First-principles data

Formula  System  Method  Change in the cell's net magnetic moment due to a single carbon interstitial [Bohr magnetons]
orthorhombic NiGe  carbon at an interstitial site  r2SCAN-L  0.00